Task: estimate the r2SCAN+rVV10 result for MoO2Cl2 adsorbed on a full inhibitor layer of aniline (bound by aniline → C6H6N* + ½ H2; 4.3 per nm²), less one molecule per cell, on pristine NiAl(110) (0.92 nm² cell).
Answer: shortest adsorbate–surface Mo–Ni distance (Mo of the adsorbate, Ni of the surface) 2.51 Å, shortest adsorbate–surface O–Al distance (O of the adsorbate, Al of the surface) 1.82 Å, precursor Mo height relative to the top of the undisturbed layer (highest heavy atom) -3.3 Å and adsorbate net charge from Bader analysis -2.19 e